According to DFT-HSE06, tetragonal (P42/nmc) HfO2 with Sr on 3.12% of the cation sites, compensating vacancies on 1.56% of the O sites and uncompensated vacancies on 3.12% of the O sites (stress-free, one quasi-random Hf31SrO61 cell) (remark: not checked against measurements; the tetragonal cell is distorted, and is tetragonal only on average) has a calculated band gap (counting any defect levels) of 1.79 eV.
According to r²SCAN on HSE06 geometries, Tc on Al's site in α-Al2O3 (R-3c) (charge -1, spin 1/2, about C3 symmetry, nucleus: Al with 6 O at 1.84 to 2.02 Å, 2.76 Å from the atom with the most spin, mean of 3 alike) (remark: the isotropic part lacks core polarization) has an isotropic ²⁷Al hyperfine coupling a of 1.51 MHz and an axial ²⁷Al hyperfine coupling b (A∥ = a + 2b) of 0.67 MHz.
At the optB88-vdW on rev-vdW-DF2 geometries level, an ordered monolayer of the sulfonic acid C8H18O3S (R-SO3H → RSO3* + H*, R = octyl, H* on a surface anion) on bare (10-10) surface of GaN (packing density 3.04 molecules/nm², 1 per supercell) (remark: not checked against measurements) shows a reaction energy per molecule (from the uncoated surface and the gas, negative if favourable) of -4.79 eV.
At the rev-vdW-DF2 level, the reaction Zr(CH3)2Cp2* → Zr(CH2)(CH3)Cp2* + H* on Si-terminated ZrSi2(021) (axes c < a < b) (remark: this method missed its lab check) shows an activation barrier from the adsorbed reactant of 0.59 eV and an energy of the transition state relative to the gas-phase reactant of -0.64 eV.
According to HSE06 on r²SCAN geometries, an H atom (neighbours In at 1.85 Å (which has 4 O), In at 2.03 Å (5 O); nearest O at 2.43 and 2.44 Å) at an O vacancy holding one H (charge -1; as H on metal; the missing O was bonded to 4 In; nearest metals In at 1.8 Å, In at 1.9 Å, In at 2.1 Å, In at 2.8 Å and Ga at 3.7 Å) in amorphous In-Ga-Zn oxide (In:Ga:Zn = 5:1:3) (remark: such values missed their lab check, which had only other elements; a learned potential made the glass; it may ionize in a larger cell; metals trap two of the electrons, and in HSE06 such forms are almost never as stable as charge +1) has a quadrupole coupling C_Q of ²H of 0.046 MHz and a field-gradient asymmetry η of 0.49.
According to HISS, Al on Hf's site next to Al on Hf's site in monoclinic HfO2 (P21/c) (net spin 1 μB at charge -1 and 0 μB at charge -2, in a metastable form at charge -2) (remark: one charge is never the lowest (negative U); the host also self-traps holes; such values missed their lab check) has a vertical emission energy if radiative (hole capture at charge -2) of 0.32 eV and a vertical photoionization energy (hole release from charge -1) of 3.96 eV.
According to DFT-PBEsol, Al diffusion along the coincidence interface of Cu(111) with Ti(0001) (4:3 coincidence cell, rotation angle 30°, Ti strained by -0.6% and -0.6%) (remark: the same calculation in r2SCAN missed its lab check; an idealized interface; may depend on the cell's width) has a migration barrier of the Al interstitial or interstitialcy (along [-101]) of 1.11 eV and a migration barrier of the Al interstitial or interstitialcy (along [1-21]) of 1.11 eV.
At the DFT-r2SCAN level, Li substituting for Ir in IrO2 (iridium dioxide) (P42/mnm) (remark: not checked against measurements) shows a solution energy (against bulk Li and bulk Ir) of -1.13 eV.